Computed values

With PBEsol+SOC, we obtain for anti-ThCr2Si2-type BiGd2O2 a density of states N(E) averaged over approximately E_F ± 0.2 eV of 0.153 states/eV per atom, a max. atomic spin moment m_s of 6.724 μ_B and a maximum magnitude of the site-projected orbital moment of 0.032 μ_B.

With HSE12, we obtain for W2CGe (R3m) a density of states N(E) averaged over approximately E_F ± 0.2 eV of 0.380 states/eV per atom and an average electron speed at the Fermi level of 6.701 10⁵ m/s.

With PBEsol, we obtain for Al2Cu3Mo (P4/mmm) a density of states N(E) averaged over approximately E_F ± 0.2 eV of 0.191 states/eV per atom, a Voigt–Reuss–Hill shear modulus of 78.34 GPa, a Young's modulus (Voigt–Reuss–Hill average) of 202.9 GPa, a C11 of 255.8 GPa, a C12 of 106.6 GPa and a C13 of 144.6 GPa.

With vdW-DF-C09, we obtain for HfBaP2 (R-3m) a density of states N(E) averaged over approximately E_F ± 0.2 eV of 0.187 states/eV per atom and an average electron speed at the Fermi level of 5.707 10⁵ m/s.